Calculated properties

At the r2SCAN+rVV10 level, BiPt₄Te₈ (R-3m) shows an interband ε2 at 3 eV of 8.6 and an interband ε2 at 5 eV of 6.8.